## Sn2CoO6 [P2]
r2SCAN+U+rVV10 results
density: 6.37 g/cm³
energy above competing phases: 84 meV/atom

## Cu2PdNi2 [I4/mmm]
r2SCAN meta-GGA results
density: 9.84 g/cm³
energy above competing phases: 80 meV/atom
cohesive energy: 4.23 eV/atom
states at Fermi level: 0.65 per eV per atom

## Ge5Te3 [R-3m]
r2SCAN+rVV10 results
density: 5.69 g/cm³
energy above competing phases: 122 meV/atom
cohesive energy: 3.41 eV/atom
states at Fermi level: 0.39 per eV per atom

## ThHg4Se7 [C2]
r2SCAN+rVV10 results
density: 7.40 g/cm³
cohesive energy: 2.91 eV/atom

## TiMnCaSrO6 [Pc]
r2SCAN meta-GGA results
density: 4.90 g/cm³
cohesive energy: 5.90 eV/atom

## ZrCr2NiO6 [Pc]
r2SCAN+U results
density: 5.75 g/cm³
energy above competing phases: 48 meV/atom

## NbSc3Ag6SmKO12 [P312]
r2SCAN meta-GGA results
density: 5.74 g/cm³

## CoS [Pa-3]
r2SCAN meta-GGA results
density: 4.51 g/cm³
cohesive energy: 4.18 eV/atom
measured: CoS (P63/mmc): density = 5.45 g/cm³ (sulfur-rich CoS1+x, x = 0.04-0.13), cohesive energy = 4.1 eV per atom

## Ti2Fe2O7 [Cc]
r2SCAN+U results
density: 4.68 g/cm³
energy above competing phases: 64 meV/atom

## Ga2N [P3m1]
r2SCAN meta-GGA results
density: 6.25 g/cm³
energy above competing phases: 51 meV/atom
cohesive energy: 3.87 eV/atom
states at Fermi level: 0.11 per eV per atom

## Sc4Se5 [P-1]
r2SCAN+rVV10 results
density: 4.84 g/cm³
energy above competing phases: 0 meV/atom
cohesive energy: 5.34 eV/atom
states at Fermi level: 0.40 per eV per atom

## CrBi3As [P-1]
r2SCAN+rVV10 results
density: 8.82 g/cm³
energy above competing phases: 80 meV/atom
cohesive energy: 2.97 eV/atom
states at Fermi level: 0.28 per eV per atom

## monoclinic As2Te3
rev-vdW-DF2 results
density: 6.13 g/cm³
energy above competing phases: -10 meV/atom
measured: density = 6 g/cm³ (300 K)

## CaCr6Sn [Pmma]
r2SCAN meta-GGA results
density: 5.63 g/cm³
energy above competing phases: 130 meV/atom
cohesive energy: 3.34 eV/atom

## HgCuO2 [P21/c]
r2SCAN+U results
density: 9.46 g/cm³
energy above competing phases: 42 meV/atom

## OsScO4 [P2/c]
r2SCAN meta-GGA results
density: 7.28 g/cm³
energy above competing phases: 35 meV/atom
cohesive energy: 6.15 eV/atom

## U2BaO6 [Pnma]
r2SCAN+U results
density: 7.72 g/cm³
energy above competing phases: -3 meV/atom

## CrFeMnCoN4 [I-4]
r2SCAN meta-GGA results
density: 5.41 g/cm³
energy above competing phases: 80 meV/atom
cohesive energy: 4.75 eV/atom
states at Fermi level: 0.21 per eV per atom

## Au2Ga2SiO4 [P-4]
r2SCAN meta-GGA results
density: 8.03 g/cm³
energy above competing phases: 398 meV/atom
cohesive energy: 4.59 eV/atom

## RuBiAgO4 [P-1]
r2SCAN+rVV10 results
density: 8.82 g/cm³
energy above competing phases: 51 meV/atom
cohesive energy: 4.43 eV/atom
states at Fermi level: 0.15 per eV per atom

## CdK3CsAsP [R3m]
r2SCAN meta-GGA results
density: 2.77 g/cm³
energy above competing phases: 16 meV/atom
cohesive energy: 2.01 eV/atom

## VIrO3 [R3c]
r2SCAN+U results
density: 9.20 g/cm³
energy above competing phases: 191 meV/atom

## FeCoAs2 [P21/m]
r2SCAN meta-GGA results
density: 8.16 g/cm³
energy above competing phases: 100 meV/atom
cohesive energy: 3.92 eV/atom
states at Fermi level: 0.40 per eV per atom

## In3Rh4Ni9 [P-43m]
r2SCAN meta-GGA results
density: 10.06 g/cm³
energy above competing phases: 176 meV/atom
cohesive energy: 4.44 eV/atom
states at Fermi level: 0.48 per eV per atom

## Cd3AsI3 [R3m]
r2SCAN meta-GGA results
density: 5.08 g/cm³
energy above competing phases: 77 meV/atom
cohesive energy: 1.88 eV/atom

## GaSc2FeO6 [Ibca]
r2SCAN+U results
density: 4.68 g/cm³

## Al2RuSi [Cmcm]
r2SCAN meta-GGA results
density: 5.24 g/cm³
energy above competing phases: 206 meV/atom
cohesive energy: 4.91 eV/atom
states at Fermi level: 0.26 per eV per atom

## AuZnF3 [Pmn21]
r2SCAN meta-GGA results
density: 7.91 g/cm³
energy above competing phases: 64 meV/atom
cohesive energy: 3.32 eV/atom

## GaSi3N5 [Cm]
r2SCAN meta-GGA results
density: 3.88 g/cm³
energy above competing phases: 134 meV/atom
cohesive energy: 5.54 eV/atom

## Al3B2 [Pmmm], ISPIN = 1
r2SCAN meta-GGA results
density: 3.01 g/cm³
cohesive energy: 4.54 eV/atom
states at Fermi level: 0.23 per eV per atom

## CuGeNbO5 [P3], ISPIN = 1
r2SCAN meta-GGA results
density: 5.64 g/cm³
cohesive energy: 5.53 eV/atom

## VBa2O4 [P21/c]
r2SCAN+U results
density: 5.33 g/cm³
energy above competing phases: -8 meV/atom